Calculated properties

We ran r2SCAN+rVV10 on glassy Hf31Lu5.9O47.3N15.8 (remark: a learned potential made the glass) and found that its material density is 9.778 g/cm3, its E is 148 GPa, its average cation coordination number is 6.16, its average bond length is 2.148 Å and its formation energy is -3.20 eV/atom.

When glassy antimony-tellurium-sulfur (5 at.% Sb, 47 at.% Te and 48 at.% S) is calculated with r2SCAN+rVV10 (remark: a learned potential made the glass), the material density is 4.414 g/cm3, the E is 17.4 GPa, the mean coordination number is 2.17, the average bond length is 2.521 Å and the formation energy is 0.103 eV/atom.

We ran r2SCAN+rVV10 on glassy germanium-tellurium-selenium (18 at.% Ge, 34 at.% Te and 48 at.% Se) (remark: a learned potential made the glass) and found that its material density is 4.730 g/cm3, its E is 15.6 GPa, its mean coordination number is 2.39, its average bond length is 2.508 Å and its formation energy is -0.0543 eV/atom.

We ran r2SCAN+rVV10 on Ga-Ge-W-O glass (cation ratio Ga:Ge:W = 50:30:20) (remark: a learned potential made the glass) and found that its material density is 4.864 g/cm3, its E is 61.7 GPa, its average cation coordination number is 4.51, its average bond length is 1.839 Å and its formation energy is -1.95 eV/atom.